{"formula": "aqueous cleavage of the Si-Si bond of SiH-Si under the dimer of a nine-atom cage cut from Si(100) and capped with H (a cluster model of silicon) by HF", "case": "with 3 extra explicit water molecules and 1 M etchant, via a direct route with no adduct, other than the lowest route identified", "xc": "ωB97M-V/SMD//B3LYP-D4", "remark": "this method missed its lab check", "Gibbs energy barrier at 25 °C (largest rise from the reactants or any minimum reached first) [kJ/mol]": 118.9}
{"formula": "InGaZnO4 (amorphous)", "case": "H atom (neighbours Ga at 1.61 Å (which has 3 O), Zn at 1.75 Å (3 O); nearest O at 2.53 and 2.66 Å) at interstitial H (charge -1; as H on metal; nearest metals Ga at 1.6 Å, Zn at 1.7 Å, In at 2.9 Å, Zn at 3.0 Å and Zn at 3.5 Å)", "xc": "HSE06 on r²SCAN geometries", "remark": "such values missed their lab check, which had only other elements; a learned potential made the glass; usually not the lowest form at this charge; includes a lasting rearrangement of the glass", "quadrupole coupling C_Q of ²H [MHz]": 0.057, "field-gradient asymmetry η": 0.65}
{"formula": "reaction Ir(C2H4)(Cp)* → Ir(C2H4)* + (Cp)* on Si-terminated IrSi(011) (axes b < a < c)", "xc": "optB88-vdW//rev-vdW-DF2", "remark": "the same calculation in rev-vdW-DF2 missed its lab check", "activation barrier from the adsorbed reactant [eV]": 0.24}
{"formula": "S substituting for Cu at the coincidence interface of Al-terminated θ-CuAl2(001) with Ti(0001)", "case": "Γ = 1/1.08 atoms/nm², 3:15 interface supercell, twisted by 15°, Ti lattice strained 0.1% and -3.6%", "xc": "RPBE", "remark": "the same calculation in r2SCAN missed its lab check; an idealized interface, with no sites tried inside the Ti; the partner has distorted; the interface was relaxed in a higher electronic state; the conductor would break within itself first", "Rice-Wang change in the work of separation per solute atom (negative if embrittling) (solute on the CuAl2 fracture surface) [eV]": -0.13}
{"formula": "CH3C(CH)CH2* + O* → CH3C(CH)CH* + OH* on Mo(110)", "xc": "harmonic transition-state theory on r²SCAN+rVV10//rev-vdW-DF2", "remark": "the same calculation in rev-vdW-DF2 missed its lab check on barriers", "log10 of the forward rate constant in s⁻¹ (200 °C, per site at unit coverages)": -0.3, "log10 of the forward rate constant in s⁻¹ (300 °C, per site at unit coverages)": 2.1, "log10 of the forward rate constant in s⁻¹ (400 °C, per site at unit coverages)": 3.7, "log10 of the backward rate constant in s⁻¹ (300 °C, per site at unit coverages)": 7.2}
{"formula": "the reaction Ti(CH3CH(CH3)OH)(NH)* → Ti(NH)* + CH3CH(CH3)OH* on N/Ti-terminated TiN(100)", "xc": "rev-vdW-DF2", "remark": "this method puts whole depositions too far uphill", "reaction energy (each species adsorbed separately) [eV]": 0.71}
{"formula": "bare RuAl(110)", "case": "surface Ru atom (bonded to 6 Al and 4 Ru, and to S of the adsorbate; 0.1 Å above the adsorbate-free surface's top heavy atom; one of 2 alike) beside intact adsorbed SO2, coverage 1.00 per nm²", "xc": "RPBE ΔSCF on r²SCAN+rVV10 geometries", "remark": "its lab check passed, but had no case like this", "core-level Ru 3d5/2 binding-energy shift (relative to the substrate's own line) [eV]": 0.17}
{"formula": "gaseous Cu(acac)(OH2)⁻", "case": "doublet, in loosely held pieces, anion of: (acetylacetonato)(aqua)copper", "xc": "ωB97X-D3(BJ)", "shortest Cu-O distance [Å]": 2.115}
{"formula": "beta-silicon nitride", "sg": "P63/m", "case": "defect pair of N-site O and a Si vacancy (ON–VSi), charge -3, Cs symmetry, local vibrational mode: the only one found about its light atoms, in a phonon gap", "xc": "RPBE at r²SCAN's lattice", "remark": "its lab check passed, but had no case like this; further local modes may be missing; may lie within the host's longitudinal optical band", "harmonic wavenumber [cm-1]": 748}
{"formula": "formation of WH(OH)F4 from WOF4 and H2 via gas-phase addition", "xc": "transition-state theory with Eckart tunneling on ωB97M-V//ωB97X-D3(BJ)", "remark": "not checked against measurements; may be far slower at low pressure", "log10 of the reaction probability per collision (100 °C, high-pressure limit)": -29.6, "log10 of the reaction probability per collision (200 °C, high-pressure limit)": -24.2, "log10 of the reaction probability per collision (300 °C, high-pressure limit)": -20.6, "log10 of the reaction probability per collision (400 °C, high-pressure limit)": -18.0}
{"formula": "M-phase (P21/c) ZrO2 (001) film with 6 layers of metal ions and vacuum on both sides", "case": "HCl coverage of 1 per 27 Å² on each side", "xc": "one-shot HSE06 on r²SCAN+rVV10 orbitals and geometries", "remark": "not checked against measurements; sensitive to the arrangement of H; the k-mesh can miss a band edge", "electron affinity (from the bulk band edge, face with the higher vacuum level) [eV]": 3.07, "electron affinity (from the bulk band edge, face with the lower vacuum level) [eV]": 3.04}
{"formula": "dissociation of adsorbed CH3C(C)CHC into adsorbed CH2C(C)CHC and H on Ru(0001)", "xc": "RPBE//rev-vdW-DF2", "remark": "not checked against measurements", "reaction energy (each species adsorbed separately) [eV]": 0.16}
{"formula": "pristine p(2×2) Si(100) with tilted dimers versus an amorphous Al2O3 surface with a coverage of 7.2 OH per nm²", "case": "initial uptake of B2H6 with no inhibitor, precursor supplied at 10 Pa", "xc": "transition-state theory on optB88-vdW//r²SCAN+rVV10 (no better than guessing on published processes)", "remark": "r2SCAN+rVV10 missed its lab check on sticking probabilities; first steps on ideal surfaces, not a film's selectivity; one patch of a glass that a learned potential made; the limits are for a further step that takes 1 s or no time; the slab has a lower form; this approach missed its lab check on selectivity; uptake on Al2O3 may be too high; uptake on bare Si may be too low", "lower limit of log10 of the uptake rate on bare Si over that on Al2O3 (400 °C)": -1.0, "lower limit of log10 of the uptake rate on bare Si over that on Al2O3 (500 °C)": -2.6, "lower limit of log10 of the uptake rate on bare Si over that on Al2O3 (600 °C)": -3.7, "upper limit of log10 of the uptake rate on bare Si over that on Al2O3 (400 °C)": 3.2, "upper limit of log10 of the uptake rate on bare Si over that on Al2O3 (500 °C)": 2.7, "upper limit of log10 of the uptake rate on bare Si over that on Al2O3 (600 °C)": 2.4}
{"formula": "P2 adspecies on the Si termination of C54 TiSi2(111)", "xc": "rev-vdW-DF2", "remark": "some starts fell apart, so it may be short-lived", "shortest bond from adsorbate P to surface Si [Å]": 2.32, "shortest bond from adsorbate P to surface Ti [Å]": 2.59, "P-P bond length within the adsorbate [Å]": 2.23}
{"formula": "cubic STO", "case": "Na interstitial defect (Na_{i})", "xc": "r2SCAN", "Bader charge of the Na atom (defect charge +1) [e]": 0.82}
{"formula": "tungsten carbide (WC)", "sg": "P-6m2", "case": "isolated 2.41 nm thick (0001) slab, 17 atomic layers, W-terminated on both sides, T = 300 K, transport along [1-100]", "xc": "RPBE on rescaled r²SCAN geometries", "remark": "not checked against measurements", "ballistic conductance per width (Fermi level shifted by -0.2 eV) [G₀/nm]": 13.2, "ballistic conductance per width (Fermi level shifted by -0.1 eV) [G₀/nm]": 11.3, "ballistic conductance per width (Fermi level shifted by +0.1 eV) [G₀/nm]": 8.93, "ballistic conductance per width (Fermi level shifted by +0.2 eV) [G₀/nm]": 8.05}
{"formula": "amorphous In-Zn oxide (In:Zn = 1:1)", "case": "In atom (neighbours O at 2.11, 2.16, 2.19, 2.20, 2.26 and 2.37 Å; nearest metal Zn at 2.92 Å; 5.16 Å from the defect) at an O vacancy (charge +1; the missing O was bonded to 2 In and 2 Zn; nearest metals Zn at 1.9 Å, In at 2.0 Å, In at 2.1 Å, Zn at 2.3 Å and Zn at 3.1 Å)", "xc": "LAK on r²SCAN geometries", "remark": "a learned potential made the glass; it may ionize in a larger cell; this form is never the stable one in HSE06", "net s spin on the atom (in its PAW sphere) [electrons]": 0.003, "net p spin on the atom (in its PAW sphere) [electrons]": 0.001, "net d spin on the atom (in its PAW sphere) [electrons]": 0.000}
{"formula": "amorphous SiO2 with 4.1 OH per nm²", "case": "reaction O-H* + B2H6 → O-BH2* + BH3* + H2 (with further changes of bonds), 1.45 nm² cell", "xc": "HSE06-D3(BJ)//r²SCAN+rVV10", "remark": "not checked against measurements; one patch of a glass that a learned potential made; other bonds change too; the slab has a lower form", "reaction energy (from the separated reactants to the adsorbed products) [eV]": -0.05, "reaction energy (from the separated reactants to the separated products) [eV]": 0.19, "desorption energy of the gaseous product [eV]": 0.24}
{"formula": "yttrium-doped GaN, hexagonal BN-like polymorph with planarity enforced, 33.3% cation-site doping", "case": "in-plane lattice fixed to that of wurtzite (0001) at 0% biaxial strain, one Ga32Y16N48 special quasirandom structure", "xc": "HSE06 on r²SCAN+rVV10 geometries", "remark": "not checked against measurements", "energy relative to the wurtzite film [meV per formula unit]": 326.8}
{"formula": "adsorbed CH2CH on Ir(111) with preadsorbed CH3C at 3.9 per nm²", "case": "slab cell with a surface area of 1.03 nm²", "xc": "rev-vdW-DF2", "net Bader charge on the adsorbate [e]": -0.27, "work function change on adsorption [eV]": -0.16, "highest harmonic wavenumber of the adsorbate [cm-1]": 2961}
{"formula": "reaction EtCpH* → (EtCp)* + H* on Ni/Si-terminated NiSi(010) (axes b < a < c)", "case": "EtCpH: 1-ethylcyclopentadiene", "xc": "optB88-vdW//rev-vdW-DF2", "remark": "the same calculation in rev-vdW-DF2 missed its lab check", "activation barrier from the adsorbed reactant [eV]": 0.96, "energy of the transition state relative to the gas-phase reactant [eV]": -1.42}
{"formula": "Hf0.5Zr0.5O2/SiO2 on Si(001)", "case": "Hf atom (bonded to 6 O at 1.97 to 2.38 Å; 3.5 Å into the amorphous Hf0.5Zr0.5O2 from the SiO2/Hf0.5Zr0.5O2 interface nearest the channel's lower face) in a stack", "xc": "HSE06", "remark": "one small model of the interface", "intrinsic-atomic-orbital (IAO) charge of Hf (ground state) [e]": 1.61}
{"formula": "baddeleyite-type hafnia", "case": "defect pair of Hf-site Ti and an O vacancy (TiHf–VO), charge +1, spin 1/2, on the O site with 3 Hf at a mean 2.08 Å, about C1 symmetry, nucleus: O with 1 Ti at 2.12 Å and 3 Hf at 2.13 to 2.21 Å, 2.12 Å from the atom with the most spin", "xc": "PBEsol on HSE06 geometries", "isotropic ¹⁷O hyperfine coupling a [MHz]": -3.93, "axial ¹⁷O hyperfine coupling b (A∥ = a + 2b) [MHz]": -2.63, "quadrupole coupling eQVzz/h of ¹⁷O [MHz]": 0.29, "net spin on the atom (in its Voronoi cell) [electrons]": 0.016}
{"formula": "Cr single atom on pristine 1H-phase MoS2 monolayer, free-standing", "case": "saddle-point geometry for through-sheet diffusion", "xc": "r²SCAN+rVV10", "deformation energy of the sheet [eV]": 4.84}